DFT results

r²SCAN+rVV10 on r²SCAN geometries predicts that interstitially incorporated Ta in amorphous Al2O3 (mean over cells' lowest sites) (remark: not checked against measurements; a learned potential made the glass) has a transition level above valence band (+4/+3) of 1.93 eV, a transition level above valence band (+3/+2) of 2.63 eV, a transition level above valence band (+2/+1) of 3.37 eV and a transition level above valence band (+1/0) of 3.63 eV.
HSE06 ΔSCF on r²SCAN+rVV10 geometries predicts that a surface Hf atom (bonded to 5 O and F, and to F of the adsorbate; 3.2 Å below the adsorbate-free surface's top heavy atom) beside reacted ClF3 (split into ClF2 (on Hf) and F (on Hf)) on a-HfO2 (6.7 F/nm²) (coverage 0.84 per nm²) (remark: its lab check passed, but had no case like this; one small patch, and a learned potential made the glass; the surface is metastable, as it has a lower form; its calibration, in a metal, may not carry over; other products may be lower; less sure for a transition metal in a compound) has a core-level Hf 4f7/2 binding energy (from the vacuum level of the adsorbate-free surface, calibrated to one measured line) of 22.51 eV.
r²SCAN+rVV10 gives HF-covered rutile SnO2(110) (0.8 HF/nm², initially bare) (1.29 nm² cell) (remark: sensitive to the slab's thickness) a mean Bader charge before the modification (surface O bonded to 1 H of the added atoms) of -1.22 e, a mean Bader charge after the modification (surface O bonded to 1 H of the added atoms) of -1.26 e, a mean length of the intact back bonds to Sn before the modification (surface O bonded to 1 H of the added atoms) of 1.978 Å and a mean length of the intact back bonds to Sn after the modification (surface O bonded to 1 H of the added atoms) of 2.114 Å.
HSE06 on r²SCAN geometries predicts that a Ga atom (bonded to 4 O; 2.88 Å from the defect) at an O vacancy with one H 2.5 Å away (charge -1; as H on metal; the missing O was bonded to 2 In, 1 Ga and 1 Zn; the metals nearest to the vacant site are In at 1.8 Å, In at 1.9 Å, Ga at 2.3 Å, Zn at 2.5 Å and Zn at 3.7 Å) in amorphous In-Ga-Zn-O (In:Ga:Zn = 1:3:2) (remark: such values missed their lab check; a learned potential made the glass; metals trap two of the electrons, and in HSE06 such forms are almost never as stable as charge +1) has a quadrupole coupling C_Q of ⁷¹Ga of 11.5 MHz.
r2SCAN gives carbon on the aluminum site paired with zinc on the aluminum site (C_Al–Zn_Al) in α-alumina (R-3c) (in its lowest form at each charge) (remark: not checked against measurements) a relaxation volume (charge 0) of 6.2 Å³, a slope of the formation energy with tensile biaxial strain in the (001) plane (charge 0) of -67 meV/%, a slope of the formation energy with tensile strain under uniaxial stress along [100] (charge 0, minimum over orientations) of -40 meV/% and a slope of the formation energy with tensile strain under uniaxial stress along [100] (charge 0, maximum over orientations) of -12 meV/%.
r²SCAN-D4//ωB97X-D3(BJ) predicts that the gas-phase formation of RhF5I and SiH2FI from RhF6 and SiH2I2 via ligand exchange (remark: not checked against measurements; spin-contaminated; a ground state's spin is unsure) has a reaction enthalpy at 298 K of -139.6 kJ/mol.
rev-vdW-DF2 predicts that Hf(HCl)(NH2)CpCl adsorbed on Hf/N-terminated HfN(100) (remark: some starts fell apart, so it may be short-lived) has a shortest bond from adsorbate Hf to surface N of 2.09 Å, a shortest bond from adsorbate Hf to surface Hf of 3.02 Å, a shortest bond from adsorbate C to surface Hf of 2.39 Å, a shortest bond from adsorbate Cl to surface Hf of 2.72 Å, a shortest bond from adsorbate N to surface Hf of 2.28 Å and a longest Hf-C bond length within the adsorbate of 2.30 Å.
HSE06 on r²SCAN geometries gives an O atom (bonded to 2 In and 1 Ga; 2.73 Å from the defect) at an O vacancy holding two H (charge 0; as two H on metals; the missing O was bonded to 2 In and 2 Ga; nearest metals Ga at 1.6 Å, Ga at 1.9 Å, In at 2.9 Å, In at 3.4 Å and In at 3.5 Å) in amorphous In-Ga-Zn-O (In:Ga:Zn = 3:2:1) (remark: such values missed their lab check; a learned potential made the glass; includes a lasting rearrangement of the glass) a quadrupole coupling C_Q of ¹⁷O of 6.51 MHz.
r²SCAN with half a core hole predicts that an O atom (neighbours Ga at 1.82 Å (which has 4 O), In at 2.08 Å (4 O), In at 2.17 Å (5 O); 2.42 Å from the defect) at an O vacancy (charge +2; the missing O was bonded to 3 In and 1 Ga; nearest metals Ga at 2.2 Å, In at 2.3 Å, In at 2.8 Å and Ga at 3.9 Å) in amorphous In-Ga-Zn-O (In:Ga:Zn = 10:1:1) (1 eV broadening, energy scale calibrated to ZnO's measured peak) (remark: not checked against measurements; a learned potential made the glass; includes a lasting rearrangement of the glass) has a peak cross-section of the O K-edge absorption (1st of 2 peaks) of 1.05 Mb and a peak cross-section of the O K-edge absorption (2nd of 2 peaks) of 1.07 Mb.
HSE06 on r²SCAN geometries gives an O atom (bonded to 2 In and 2 Zn; 2.87 Å from the defect) at an O vacancy (charge +2; the missing O was bonded to 4 In; nearest metals In at 2.3 Å, In at 2.4 Å, In at 2.4 Å, Zn at 2.8 Å and In at 3.3 Å) in amorphous In-Ga-Zn oxide (In:Ga:Zn = 1:1:2) (remark: such values missed their lab check; a learned potential made the glass; includes a lasting rearrangement of the glass) a quadrupole coupling C_Q of ¹⁷O of -2.34 MHz.
transition-state theory on PBEsol with r²SCAN+rVV10's prefactor predicts that the isolated Pd adatom on Al(111) at an A step (square microfacet) (remark: the same calculation in r2SCAN+rVV10 missed its lab check on barriers; the adatom is metastable, as it's lower once it enters or rearranges the surface; the prefactor is assumed, and may be tenfold off; only a scale, as the barrier is under 3 kT) has a rate per path of descending the step by exchange (25 °C) of 1.1e+12 s⁻¹, a rate per path of descending the step by exchange (100 °C) of 1.3e+12 s⁻¹, a rate per path of descending the step by exchange (250 °C) of 1.6e+12 s⁻¹ and a rate per path of descending the step by exchange (400 °C) of 1.7e+12 s⁻¹.
r²SCAN molecular dynamics gives one impact of a neutral 50 eV Ar atom on clean Cu(111) surface (incident at 75° from the normal, on a line that passes 1.76 Å from Cu at the top and 1.16 Å from Cu at the top, slab at 0 K) (remark: one trajectory, not a mean) a kinetic energy of the atoms that stay (at the run's end, after 208 fs) of 0.60 eV, a gain in potential energy (at the run's end, after 208 fs) of 0.61 eV and an energy carried off by the damping that stands for the surrounding solid (at the run's end, after 208 fs) of 0.43 eV.